Calculations on Cd3ZnTe4 (P-43m) with HSE06 with spin-orbit coupling where it matters, averaged at 300 K, over all directions yield a mean hole mass in HSE06 of 0.54 mₑ.
With HSE06 with spin-orbit coupling where it matters, averaged at 300 K, over all directions, we obtain for Al2SiTe (I-42d, tetragonal) a mean hole mass in HSE06 of 0.50 mₑ.